La2Zr2O5Te2 [I4/mmm], (101) surface, 12.2 Å film by HSE06 -> specific surface energy 0.72 J m⁻²
Sc$_2$Pd$_2$Ge(110) surface [C2/c, monoclinic], film 9.5 angstroms in thickness by PET-OMat-S (machine-learned potential) -> specific surface energy 1.32 J m⁻²
Tl$_4$InBr$_5$(110) surface [I4/m, tetragonal], film 7.3 angstroms in thickness by PBEsol -> specific surface energy 0.12 J m⁻²
Ti2TaMo3 [P4mm], (110) surface, 4.4 Å film by r2SCAN+SOC (remark: doubtful: it includes the strain energy of another functional's geometry) -> specific surface energy 2.51 J m⁻²
Mg$_3$PtPd$_2$(101) surface [P4/mmm, tetragonal], film 11.5 angstroms in thickness by r2SCAN+SOC -> specific surface energy 1.57 J m⁻²
YGeBi [Cmcm], (001) surface, 8.3 Å film by vdW-DF-cx (remark: doubtful: it includes the strain energy of another functional's geometry) -> specific surface energy 0.91 J m⁻²
CoNi2Au3Sn6 [C2/m], (100) surface, 19.0 Å film by PBEsol -> specific surface energy 1.24 J m⁻²
Mg4ZrAg5 [P4/mmm], (110) surface, 6.8 Å film by PBEsol -> specific surface energy 1.09 J m⁻²
LaPt(110) surface [Fm-3m, cubic], film 4.2 angstroms in thickness by vdW-DF-cx (remark: doubtful: it includes the strain energy of another functional's geometry) -> specific surface energy 1.17 J m⁻²
Cd$_4$HgSeTe$_4$(010) surface [Cm, monoclinic], film 9.1 angstroms in thickness by HISS (remark: doubtful: it includes the strain energy of another functional's geometry) -> specific surface energy 0.24 J m⁻²
GaVO$_4$(110) surface [Cmcm, orthorhombic], film 9.2 angstroms in thickness by r2SCAN -> specific surface energy 2.19 J m⁻²
Al2O3 [P21/c], (001) surface, 7.5 Å film by MACE-MPA-0 (machine-learned potential) -> specific surface energy 1.06 J m⁻² [expt.: Al2O3 (phase not stated): mean surface energy 0.9 J/m²]
Cs$_2$GeBr$_6$(110) surface [Fm-3m, cubic], film 3.8 angstroms in thickness by PET-OMat-S (machine-learned potential) -> specific surface energy 0.08 J m⁻²
Ta$_2$Nb$_2$CN(11-20) surface [P3m1, trigonal], film 7.8 angstroms in thickness by HISS (remark: doubtful: it includes the strain energy of another functional's geometry) -> specific surface energy 3.45 J m⁻²
Zr$_3$Pd$_5$(110) surface [P4/mmm, tetragonal], film 4.9 angstroms in thickness by r2SCAN -> specific surface energy 1.53 J m⁻²
Ca$_2$PtAs$_2$(001) surface [C2/m, monoclinic], film 9.6 angstroms in thickness by PBEsol -> specific surface energy 0.63 J m⁻²